Computed values

compound  functional  remark  standard deviation over sites of the transition level (+1/-1) [eV]
F on O's site in amorphous InGaZnO4 (cooled at 270 K/ps)  HISS  a learned potential made the glass; not checked against measurements; some of its traps are shallow in r2SCAN, and may ionise in a larger cell  0.27